DFT results

Within DFT (r2SCAN), Ge replacing As (Ge(As)) (site 4 of 4) in Ga₅AlN₂As₄ in Cm, no. 8 (on 1 of 12 sublattice sites) is found to have a density of states within about 0.4 eV of the Fermi level of 0.098 states/eV per atom.
Y₂AgZn₄Al₃ in C222, no. 21 was studied in r²SCAN+rVV10 (remark: doubtful), where its density of states within about 0.4 eV of the Fermi level equals 0.352 states/eV per atom.
Nb replacing Sc (Nb(Sc)) in ScAu₂Zn in Fm-3m, no. 225 (12.5% Nb-doped) was studied in DFT (r2SCAN), where its density of states within about 0.4 eV of the Fermi level equals 0.450 states/eV per atom.
Within optB88-vdW, a neutral vacant Sr site (Va(Sr)) in SrLaSi₄ in I-4m2, no. 119 (supercell size: 30 atoms) is found to have a density of states within about 0.4 eV of the Fermi level of 0.314 states/eV per atom.
Within DFT (r2SCAN), Sr₂CuO₃ in Immm, no. 71 is found to have a density of states within about 0.4 eV of the Fermi level of 0.124 states/eV per atom.
Within DFT (PBEsol), Te replacing Mo (Te(Mo)) in cubic BaMoO₃ (25% Te-doped) (remark: doubtful: the cell's symmetry or starting geometry may have kept it from a lower structure) is found to have a density of states within about 0.4 eV of the Fermi level of 0.346 states/eV per atom.
Within LDA+U, S replacing O (S(O)) in LaRu₄Cu₃O₁₂ in Im-3, no. 204 (on 1 of 24 sublattice sites) is found to have a density of states within about 0.4 eV of the Fermi level of 0.785 states/eV per atom.
Within DFT (r2SCAN), neutral O in an interstitial position (Oᵢ) in Co₃Pd in P4/mmm, no. 123 (supercell size: 32 atoms) is found to have a density of states within about 0.4 eV of the Fermi level of 0.773 states/eV per atom, a spin polarisation near the Fermi level of -64.29 %, a net spin moment of the cell of 48.26 μB and a largest spin moment on one atom of 2.070 μB.